DFT results

AcGeF7 [P21/m] by HSE06 → calculated Eg 8.81 eV
ZrNbIn2 [P4/mmm] by r2SCAN → G 54.8 GPa, Young's modulus 142 GPa, Poisson's ratio 0.30, ρ 8.34 g/cm³, B 117 GPa, universal anisotropy factor AU 2.1